DFT results

SrCaIn4O8 (space group F-43m, No. 216)
functional: r²SCAN
remark: doubtful
hole eff. mass (directional harmonic avg.): 2.050 m0

BaSrBiTaO6 (space group R3)
functional: GGA-PBEsol
remark: doubtful
hole eff. mass (directional harmonic avg.): 0.543 m0

ZnHg3S4 (space group R3m)
functional: rSCAN
remark: doubtful: the gap is so narrow that the bands may be inverted
hole eff. mass (directional harmonic avg.): 0.086 m0

Rb5NaO2Te (space group P4/mmm, No. 123)
functional: r²SCAN
remark: doubtful
hole eff. mass (directional harmonic avg.): 2.563 m0